Simulation summary

rev-vdW-DF2 run on adsorbate-free Si(100) with tilted dimers in a p(2×2) arrangement, band of the rock of CH3 bonded to N (the 2nd highest in wavenumber of 3 such; one mode per cell) at the reacting site after the step SiMe3(NMe2) → SiMe3* + NMe2*, slab model with a cell area of 1.2 nm² (remark: not checked against measurements; the product may have lower forms) finished: I_IR per cell (E ⊥ surface) = 2.4 km/mol
r2SCAN+rVV10 run on bare Mo(110), band of the umbrella of CH3 bonded to C (2 modes per cell) at the reacting site after the step AlMe2(OiPr) → AlMe(OiPr)* + Me*, 1.1 nm² cell (remark: not checked against measurements; the product may have lower forms) finished: I_IR per cell (E ⊥ surface) = 7.7 km/mol